Computed values

O vacancy in the near-interface region of SiO<sub>2</sub> on polar-face Al<sub>0.25</sub>Ga<sub>0.75</sub>N, 1.4 Å into the amorphous SiO2 from interface 2, the N face, (000-1), of Al0.25Ga0.75N against SiO2, at a site bonded to 2 Si, Fermi level at the VBM of Al0.25Ga0.75N, against O2 molecules / r2SCAN meta-GGA (remark: one site in one model; not checked against measurements) / formation energy, charge state +1 4.17 eV / formation energy, charge state 0 5.03 eV
a 6-atom Sn cluster on Si(111), with one CH3 on each top Si atom, lowest flat-lying form / r²SCAN+rVV10 / d<sub>min</sub>(Sn-Sn) in the cluster 2.72 angstrom / shortest adsorbate–H(surface) distance 3.16 angstrom / Q<sub>Bader</sub> of the cluster 0.08 e / cluster net spin magnetic moment from Hirshfeld analysis 0.0 μ_B / cluster–support adhesion energy, E<sub>adh</sub> (gas-phase cluster fixed in the adsorbed geometry as reference, positive for binding) 0.75 eV